{"formula": "O vacancy with added Cl near the amorphous SiO2/amorphous InGaZnO4 interface", "case": "6.4 Å into the amorphous InGaZnO4 from interface 1", "xc": "HISS", "remark": "one site in one model; shallow levels aren't counted", "stable charge across the gap of amorphous InGaZnO4 [e]": 1}
{"formula": "an O vacancy near the interface of amorphous Al2O3 on amorphous InGaZnO4", "case": "4.2 Å into the amorphous Al2O3 from interface 2, at a site bonded to 3 Al", "xc": "r²SCAN", "remark": "one site in one model; shallow levels aren't counted; a lower structure may be missing", "stable charge across the gap of amorphous InGaZnO4 [e]": 2}